r2SCAN+rVV10 gives the reaction Ru(PhEt)(Et-chd) → Ru(PhEt)* + Et-chd (Ru(PhEt)(Et-chd) = (1-ethyl-1,4-cyclohexadiene)(ethylbenzene)ruthenium) on bare amorphous HfO2 (1.19 nm² cell) (remark: one patch of a glass that a learned potential made) a length of the new Ru-O bond in the product of 2.16 Å. r2SCAN+rVV10 predicts that the reaction Ru(tmm)(CO)3 → Ru(tmm)(CO)2* + CO (Ru(tmm)(CO)3 = tricarbonyl(trimethylenemethane)ruthenium) on Si0.5Ge0.5(100), with OH on each dimer's Si and H on its Ge, on alternate sides of the row (1.22 nm² cell) (remark: one random arrangement of the alloy) has a length of the new Ru-O bond in the product of 2.25 Å. r2SCAN+rVV10 gives the reaction OMe* + RuO4 → RuO4(OMe)* (bound by one of its O in the place of that OMe) on α-cristobalite SiO2(101) with 4.9 OCH3 per nm² (1.63 nm² cell) a length of the new Ru-O bond in the product of 1.94 Å and a length of the new O-Si bond in the product of 1.62 Å. r2SCAN+rVV10 gives the reaction Ru(tmm)(CO)3 → Ru(tmm)(CO)2* + CO (Ru(tmm)(CO)3 = tricarbonyl(trimethylenemethane)ruthenium) on hydroxylated h-La2O3(0001) with 10.0 OH nm⁻² (1.20 nm² periodic slab model) (remark: other bonds change too; the slab has a lower form; the surface has many forms, and lower ones may exist) a length of the new Ru-O bond in the product of 2.17 Å. r2SCAN+rVV10 gives the reaction O-H* + RuCp2 → O-Ru(C5H5)* + CpH (RuCp2 = bis(cyclopentadienyl)ruthenium) on a-InGaZnO4 with a surface OH coverage of 6.9 per nm² (1.16 nm² periodic slab model) (remark: one patch of a glass that a learned potential made; the slab has a lower form) a length of the new Ru-O bond in the product of 2.26 Å. r2SCAN+rVV10 predicts that the reaction O-H* + Ru(EtCp)(dmpd) → O-Ru(dmpd)* + EtCpH (Ru(EtCp)(dmpd) = (2,4-dimethylpentadienyl)(ethylcyclopentadienyl)ruthenium) on native oxide of tungsten, modeled as amorphous WO3 with 4.1 OH per nm² (1.46 nm² periodic slab model) (remark: one patch of a glass that a learned potential made) has a length of the new Ru-O bond in the product of 2.03 Å. r2SCAN+rVV10 predicts that the reaction Ru(tmm)(CO)3 → Ru(tmm)(CO)2* + CO (Ru(tmm)(CO)3 = tricarbonyl(trimethylenemethane)ruthenium) on 2×1 reconstruction of Si(100) with one OH and one H coadsorbed on each dimer and OH at the same end of every dimer in a row (1.18 nm² periodic slab model) has a length of the new Ru-O bond in the product of 2.23 Å.